{"compound": "Cu4Gd4Rb2S9", "space_group": "C2/m", "method": "r2SCAN meta-GGA", "highest phonon frequency ω_max [cm⁻¹]": 334, "maximum ωLO(Γ) [cm⁻¹]": 331, "average phonon frequency [cm⁻¹]": 164, "Debye temperature from the first moment of the phonon density of states [K]": 315, "largest gap in the phonon spectrum [cm⁻¹]": 27, "vibrational energy at 0 K [meV/atom]": 30.5}
{"compound": "TaTlS3", "space_group": "Pnma", "method": "r2SCAN meta-GGA", "highest phonon frequency ω_max [cm⁻¹]": 443, "maximum ωLO(Γ) [cm⁻¹]": 442, "average phonon frequency [cm⁻¹]": 176, "Debye temperature from the first moment of the phonon density of states [K]": 338, "largest gap in the phonon spectrum [cm⁻¹]": 51, "vibrational energy at 0 K [meV/atom]": 32.7}
{"compound": "NaLiSiF6", "space_group": "P312", "method": "r2SCAN meta-GGA", "highest phonon frequency ω_max [cm⁻¹]": 842, "maximum ωLO(Γ) [cm⁻¹]": 842, "average phonon frequency [cm⁻¹]": 365, "Debye temperature from the first moment of the phonon density of states [K]": 699, "largest gap in the phonon spectrum [cm⁻¹]": 116, "vibrational energy at 0 K [meV/atom]": 67.8}
{"compound": "HfMnBa2O6", "space_group": "Fm-3m", "method": "r²SCAN+U", "highest phonon frequency ω_max [cm⁻¹]": 748, "average phonon frequency [cm⁻¹]": 313, "Debye temperature from the first moment of the phonon density of states [K]": 600, "largest gap in the phonon spectrum [cm⁻¹]": 107, "vibrational energy at 0 K [meV/atom]": 58.2, "specific heat cv at 298 K [J/(g K)]": 0.334}
{"compound": "MgCaBaAsP", "space_group": "Cmc21", "method": "r²SCAN+rVV10", "highest phonon frequency ω_max [cm⁻¹]": 360, "maximum ωLO(Γ) [cm⁻¹]": 360, "average phonon frequency [cm⁻¹]": 172, "Debye temperature from the first moment of the phonon density of states [K]": 329, "largest gap in the phonon spectrum [cm⁻¹]": 9, "vibrational energy at 0 K [meV/atom]": 31.9}
{"compound": "Sn2Lu", "space_group": "Cmcm", "method": "r2SCAN meta-GGA", "highest phonon frequency ω_max [cm⁻¹]": 167, "average phonon frequency [cm⁻¹]": 101, "Debye temperature from the first moment of the phonon density of states [K]": 193, "largest gap in the phonon spectrum [cm⁻¹]": 0, "vibrational energy at 0 K [meV/atom]": 18.7, "specific heat cv at 298 K [J/(g K)]": 0.178}
{"compound": "Co3Ca2O8", "space_group": "P-1", "method": "r²SCAN+U", "highest phonon frequency ω_max [cm⁻¹]": 727, "maximum ωLO(Γ) [cm⁻¹]": 722, "average phonon frequency [cm⁻¹]": 410, "Debye temperature from the first moment of the phonon density of states [K]": 787, "largest gap in the phonon spectrum [cm⁻¹]": 0, "vibrational energy at 0 K [meV/atom]": 76.3}
{"compound": "RhAuF6", "space_group": "R-3", "method": "r2SCAN meta-GGA", "highest phonon frequency ω_max [cm⁻¹]": 556, "maximum ωLO(Γ) [cm⁻¹]": 556, "average phonon frequency [cm⁻¹]": 275, "Debye temperature from the first moment of the phonon density of states [K]": 527, "largest gap in the phonon spectrum [cm⁻¹]": 55, "vibrational energy at 0 K [meV/atom]": 51.1}
{"compound": "Ca2BiF", "space_group": "P21/c", "method": "r²SCAN+rVV10", "highest phonon frequency ω_max [cm⁻¹]": 379, "maximum ωLO(Γ) [cm⁻¹]": 370, "average phonon frequency [cm⁻¹]": 172, "Debye temperature from the first moment of the phonon density of states [K]": 329, "largest gap in the phonon spectrum [cm⁻¹]": 0, "vibrational energy at 0 K [meV/atom]": 31.9}
{"compound": "Ba3OTe2", "space_group": "Pnma", "method": "r²SCAN+rVV10", "highest phonon frequency ω_max [cm⁻¹]": 359, "maximum ωLO(Γ) [cm⁻¹]": 359, "average phonon frequency [cm⁻¹]": 117, "Debye temperature from the first moment of the phonon density of states [K]": 224, "largest gap in the phonon spectrum [cm⁻¹]": 44, "vibrational energy at 0 K [meV/atom]": 21.7}
{"compound": "sodium orthothiostannate (Na4SnS4)", "space_group": "P-421c", "method": "r2SCAN meta-GGA", "highest phonon frequency ω_max [cm⁻¹]": 369, "maximum ωLO(Γ) [cm⁻¹]": 369, "average phonon frequency [cm⁻¹]": 178, "Debye temperature from the first moment of the phonon density of states [K]": 341, "largest gap in the phonon spectrum [cm⁻¹]": 67, "vibrational energy at 0 K [meV/atom]": 33.0}
{"compound": "VMg2O3", "space_group": "Immm", "method": "r²SCAN+U", "highest phonon frequency ω_max [cm⁻¹]": 680, "maximum ωLO(Γ) [cm⁻¹]": 680, "average phonon frequency [cm⁻¹]": 382, "Debye temperature from the first moment of the phonon density of states [K]": 733, "largest gap in the phonon spectrum [cm⁻¹]": 0, "vibrational energy at 0 K [meV/atom]": 71.0}
{"compound": "Sn3Zr5P", "space_group": "P63/mcm", "method": "r2SCAN meta-GGA", "highest phonon frequency ω_max [cm⁻¹]": 382, "average phonon frequency [cm⁻¹]": 167, "Debye temperature from the first moment of the phonon density of states [K]": 320, "largest gap in the phonon spectrum [cm⁻¹]": 38, "vibrational energy at 0 K [meV/atom]": 31.0, "specific heat cv at 298 K [J/(g K)]": 0.250}
{"compound": "α-copper dinitrate", "method": "r2SCAN meta-GGA", "highest phonon frequency ω_max [cm⁻¹]": 1546, "maximum ωLO(Γ) [cm⁻¹]": 1546, "average phonon frequency [cm⁻¹]": 558, "Debye temperature from the first moment of the phonon density of states [K]": 1070, "largest gap in the phonon spectrum [cm⁻¹]": 280, "vibrational energy at 0 K [meV/atom]": 103.7}
{"compound": "Ba2ScNbS6", "space_group": "R-3m", "method": "r2SCAN meta-GGA", "remark": "has imaginary modes; may be too low, without LO-TO splitting", "highest phonon frequency ω_max [cm⁻¹]": 472}
{"compound": "Al5AuTe8", "space_group": "P-42m", "method": "r²SCAN+rVV10", "highest phonon frequency ω_max [cm⁻¹]": 365, "maximum ωLO(Γ) [cm⁻¹]": 365, "average phonon frequency [cm⁻¹]": 161, "Debye temperature from the first moment of the phonon density of states [K]": 310, "largest gap in the phonon spectrum [cm⁻¹]": 95, "vibrational energy at 0 K [meV/atom]": 30.0}
{"compound": "SnLa2SrO6", "space_group": "R-3", "method": "r2SCAN meta-GGA", "highest phonon frequency ω_max [cm⁻¹]": 634, "average phonon frequency [cm⁻¹]": 283, "Debye temperature from the first moment of the phonon density of states [K]": 544, "largest gap in the phonon spectrum [cm⁻¹]": 7, "vibrational energy at 0 K [meV/atom]": 52.7, "specific heat cv at 298 K [J/(g K)]": 0.358}
{"compound": "Cu2O2F", "space_group": "C2/c", "method": "r2SCAN meta-GGA", "remark": "has imaginary modes; may be too low, without LO-TO splitting", "highest phonon frequency ω_max [cm⁻¹]": 711}
{"compound": "LuAsO4", "space_group": "I41/amd", "method": "r2SCAN meta-GGA", "highest phonon frequency ω_max [cm⁻¹]": 952, "maximum ωLO(Γ) [cm⁻¹]": 941, "average phonon frequency [cm⁻¹]": 392, "Debye temperature from the first moment of the phonon density of states [K]": 752, "largest gap in the phonon spectrum [cm⁻¹]": 256, "vibrational energy at 0 K [meV/atom]": 72.9}
{"compound": "MnMg2Te3", "space_group": "Cc", "method": "r²SCAN+rVV10", "highest phonon frequency ω_max [cm⁻¹]": 279, "maximum ωLO(Γ) [cm⁻¹]": 278, "average phonon frequency [cm⁻¹]": 149, "Debye temperature from the first moment of the phonon density of states [K]": 286, "largest gap in the phonon spectrum [cm⁻¹]": 60, "vibrational energy at 0 K [meV/atom]": 27.7}
{"compound": "vanadium antimonate (VSbO4)", "space_group": "P21/c", "method": "r2SCAN meta-GGA", "highest phonon frequency ω_max [cm⁻¹]": 769, "maximum ωLO(Γ) [cm⁻¹]": 766, "average phonon frequency [cm⁻¹]": 403, "Debye temperature from the first moment of the phonon density of states [K]": 773, "largest gap in the phonon spectrum [cm⁻¹]": 0, "vibrational energy at 0 K [meV/atom]": 75.0}
{"compound": "Hg3Rb2Se4", "space_group": "Ibam", "method": "r²SCAN+rVV10", "highest phonon frequency ω_max [cm⁻¹]": 246, "maximum ωLO(Γ) [cm⁻¹]": 246, "average phonon frequency [cm⁻¹]": 90, "Debye temperature from the first moment of the phonon density of states [K]": 173, "largest gap in the phonon spectrum [cm⁻¹]": 37, "vibrational energy at 0 K [meV/atom]": 16.8}
{"compound": "hexagonal TcBaO3", "method": "r2SCAN meta-GGA", "highest phonon frequency ω_max [cm⁻¹]": 740, "average phonon frequency [cm⁻¹]": 312, "Debye temperature from the first moment of the phonon density of states [K]": 599, "largest gap in the phonon spectrum [cm⁻¹]": 34, "vibrational energy at 0 K [meV/atom]": 58.0, "specific heat cv at 298 K [J/(g K)]": 0.355}
{"compound": "Nb14S5", "space_group": "Pnma", "method": "r2SCAN meta-GGA", "highest phonon frequency ω_max [cm⁻¹]": 410, "average phonon frequency [cm⁻¹]": 212, "Debye temperature from the first moment of the phonon density of states [K]": 407, "largest gap in the phonon spectrum [cm⁻¹]": 0, "vibrational energy at 0 K [meV/atom]": 39.4, "specific heat cv at 298 K [J/(g K)]": 0.294}
{"compound": "CaBi3O6", "space_group": "R-3", "method": "r2SCAN meta-GGA", "remark": "has imaginary modes; may be too low, without LO-TO splitting", "highest phonon frequency ω_max [cm⁻¹]": 529}
{"compound": "CaAg", "space_group": "Cmcm", "method": "r2SCAN meta-GGA", "highest phonon frequency ω_max [cm⁻¹]": 178, "average phonon frequency [cm⁻¹]": 111, "Debye temperature from the first moment of the phonon density of states [K]": 212, "largest gap in the phonon spectrum [cm⁻¹]": 8, "vibrational energy at 0 K [meV/atom]": 20.6, "specific heat cv at 298 K [J/(g K)]": 0.328}
{"compound": "thallium gallium selenide (TlGaSe2)", "space_group": "I4/mcm", "method": "r²SCAN+rVV10", "highest phonon frequency ω_max [cm⁻¹]": 276, "average phonon frequency [cm⁻¹]": 121, "Debye temperature from the first moment of the phonon density of states [K]": 232, "largest gap in the phonon spectrum [cm⁻¹]": 12, "vibrational energy at 0 K [meV/atom]": 22.5, "specific heat cv at 298 K [J/(g K)]": 0.222}
{"compound": "AuYO3", "space_group": "P21/m", "method": "r2SCAN meta-GGA", "highest phonon frequency ω_max [cm⁻¹]": 710, "maximum ωLO(Γ) [cm⁻¹]": 710, "average phonon frequency [cm⁻¹]": 338, "Debye temperature from the first moment of the phonon density of states [K]": 649, "largest gap in the phonon spectrum [cm⁻¹]": 0, "vibrational energy at 0 K [meV/atom]": 62.9}
{"compound": "barium superoxide (Ba(O2)2)", "space_group": "P21/c", "method": "r2SCAN meta-GGA", "remark": "may be too low, without LO-TO splitting", "highest phonon frequency ω_max [cm⁻¹]": 1235}
{"compound": "GaAuSe2", "space_group": "Cc", "method": "r²SCAN+rVV10", "highest phonon frequency ω_max [cm⁻¹]": 281, "maximum ωLO(Γ) [cm⁻¹]": 281, "average phonon frequency [cm⁻¹]": 141, "Debye temperature from the first moment of the phonon density of states [K]": 270, "largest gap in the phonon spectrum [cm⁻¹]": 33, "vibrational energy at 0 K [meV/atom]": 26.2}
{"compound": "RhBa4O6", "space_group": "R-3c", "method": "r2SCAN meta-GGA", "remark": "may be too low, without LO-TO splitting", "highest phonon frequency ω_max [cm⁻¹]": 511}
{"compound": "Sb4Se3", "space_group": "R-3m", "method": "r²SCAN+rVV10", "remark": "may be too low, without LO-TO splitting", "highest phonon frequency ω_max [cm⁻¹]": 199}